1. Cs₂NaYBr₆ (I4/m): a calculation of Ce³⁺'s light (r2SCAN+U ΔSCF and a learned potential's force constants) spectral width of each of the two Ce³⁺ luminescence bands at T = 300 K 124 meV
2. Rb2SrTaO3N (Pc): a calculation of Ce³⁺'s light (r2SCAN+U ΔSCF and a learned potential's force constants) spectral width of each of the two Ce³⁺ luminescence bands at T = 300 K 245 meV
3. Gd₃LuMgSi₃O₁₃ (P6₃): a calculation of Ce³⁺'s light (r2SCAN+U ΔSCF and a learned potential's force constants) spectral width of each of the two Ce³⁺ luminescence bands at T = 300 K 272 meV
4. GdYSiO₅ (P2₁/c): a calculation of Ce³⁺'s light (r2SCAN+U ΔSCF and a learned potential's force constants) spectral width of each of the two Ce³⁺ luminescence bands at T = 300 K 370 meV